Calculated properties

* Ga$_2$SiSe (space group I$\bar{4}$2d): DFT (PBEsol) formation energy -0.23 eV/atom
* AlNbCN (space group P3m1): HSE06 hybrid DFT (remark: doubtful: it includes the strain energy of another functional's geometry) formation energy -0.48 eV/atom
* CdHgZnSe$_3$ (space group Cm): PET-OMat-S (machine-learned potential) formation energy -0.50 eV/atom
* HfTi2S3Se3 (space group Cm): vdW-DF2 (remark: doubtful: it includes the strain energy of another functional's geometry) formation energy -1.39 eV/atom
* AgBi$_2$F$_8$ (space group C2/m): SevenNet-0 (machine-learned potential) formation energy -2.02 eV/atom
* FeNiRh$_4$S$_8$ (space group F$\bar{4}$3m): r2SCAN meta-GGA formation energy -0.55 eV/atom
* Ta2ReS5Se (space group Cm): PET-OMat-S (machine-learned potential) (remark: doubtful: it includes the strain energy of another functional's geometry) formation energy -0.90 eV/atom
* Pd$_5$Au$_2$Cu (space group I4/mmm): r2SCAN meta-GGA formation energy -0.08 eV/atom
* Zn$_3$Sn$_2$SiO$_9$ (space group C2): PBEsol+D3 (remark: doubtful: it includes the strain energy of another functional's geometry) formation energy -1.66 eV/atom
* VCdI$_4$ (space group C2/m): DFT-LDA (remark: doubtful: it includes the strain energy of another functional's geometry) formation energy -0.85 eV/atom
* HfZr$_4$PtS$_{12}$ (space group C2/m): rev-vdW-DF2 formation energy -1.46 eV/atom
* Zr6Co3RuSn6 (space group P-6): r2SCAN meta-GGA formation energy -0.42 eV/atom
* Na$_2$Pb$_2$S$_3$ (space group C2/m): WC formation energy -0.75 eV/atom
* LaYAgZn (space group P4mm): r²SCAN+SOC (remark: doubtful: it includes the strain energy of another functional's geometry) formation energy -0.33 eV/atom
* potassium hexachloromanganate(IV) (space group Fm$\bar{3}$m): DFT-LDA (remark: doubtful: it includes the strain energy of another functional's geometry) formation energy -1.58 eV/atom
* BaCu$_2$Si (space group P6$_3$/mmc): r²SCAN+SOC formation energy -0.30 eV/atom